Simulation summary

- Sr2NbPbO6 (P4/mmm): PBEsol formation energy -2.36 eV/atom
- YNb (Pm-3m): r2SCAN formation energy 0.65 eV/atom
- ordered Al0.5In1.5O3 (Cm): PBE (remark: doubtful: it includes the strain energy of another functional's geometry) formation energy -1.76 eV/atom
- K3TaNb2O9 (Cmmm): MACE-MPA-0 (machine-learned potential) formation energy -2.67 eV/atom
- LiFe2AgO6 (R32): SCAN (remark: doubtful: it includes the strain energy of another functional's geometry) formation energy -1.14 eV/atom
- Pb2ZrTiO6 (P4mm): PBE (remark: doubtful: it includes the strain energy of another functional's geometry) formation energy -2.38 eV/atom
- La2RuAlO6 (R-3): PBE formation energy -2.70 eV/atom
- ScZrTaV (Pmm2): PBE formation energy 0.26 eV/atom
- HfPtSe4 (P2/m): rev-vdW-DF2 formation energy -0.80 eV/atom
- W7Co (Im-3m): MACE-MPA-0 (machine-learned potential) formation energy 0.12 eV/atom
- PdNi3Ge4 (P21/m): WC (remark: doubtful: it includes the strain energy of another functional's geometry) formation energy -0.38 eV/atom
- Ge3SSeTe (Cm): RPBE (remark: doubtful: it includes the strain energy of another functional's geometry) formation energy -0.11 eV/atom